Simulation summary

Ti₂GaGe₃ (titanium gallium germanide) (space group Amm2, #38), (110) slab, thickness t = 7.7 Å
functional: PET-OMAD-S (machine-learned potential)
γ_surf: 1.40 J/m^2

BaTiH₄ (barium titanium hydride) (space group R3̄m, #166), (112̄0) slab, thickness t = 3.4 Å
functional: DFT (PBEsol)
γ_surf: 0.36 J/m^2

Ca₆Pd₂Ge (calcium palladium germanide) (space group P6̄2m, #189), (101̄0) slab, thickness t = 13.4 Å
functional: BEEF-vdW
remark: doubtful: it includes the strain energy of another functional's geometry
γ_surf: 0.57 J/m^2

K₂IrBr₆ (potassium iridium bromide) (space group C2/m, #12), (001) slab, thickness t = 5.9 Å
functional: PBEsol+SOC
remark: doubtful: it includes the strain energy of another functional's geometry
γ_surf: 0.07 J/m^2

Mg-La-Al compound MgLa₂Al (space group P4/mmm, #123), (110) slab, thickness t = 8.0 Å
functional: HSE06 hybrid DFT
remark: doubtful: it includes the strain energy of another functional's geometry
γ_surf: 0.89 J/m^2

CdHgTe₂ (cadmium mercury telluride) (space group Pnma, #62), (100) slab, thickness t = 11.6 Å
functional: DFT-LDA
remark: doubtful: it includes the strain energy of another functional's geometry
γ_surf: 0.30 J/m^2

Ni-Au-In compound NiAuIn₂ (space group P3̄m1, #164), (112̄0) slab, thickness t = 8.3 Å
functional: PET-OMat-S (machine-learned potential)
γ_surf: 0.73 J/m^2

Sc₂SiS (112̄0) surface (space group R3̄m, #166), thickness t = 7.4 Å
functional: r2SCAN meta-GGA
γ_surf: 1.40 J/m^2

orthorhombic CV₂ (001) surface, thickness t = 5.0 Å
functional: HSE06 hybrid DFT
remark: doubtful: it includes the strain energy of another functional's geometry
γ_surf: 3.44 J/m^2

Ta₂SnO₆ (tantalum tin oxide) (space group C2/m, #12), (010) slab, thickness t = 7.7 Å
functional: r2SCAN+rVV10
γ_surf: 0.78 J/m^2

V-Mn-Fe compound V₃Mn₂Fe (space group P4/mmm, #123), (101) slab, thickness t = 10.8 Å
functional: DFT (PBEsol)
γ_surf: 3.51 J/m^2

Pd₂PtGe₂ (palladium platinum germanide) (space group Cmc2₁, #36), (010) slab, thickness t = 13.6 Å
functional: HSE06 hybrid DFT
remark: doubtful: it includes the strain energy of another functional's geometry
γ_surf: 1.03 J/m^2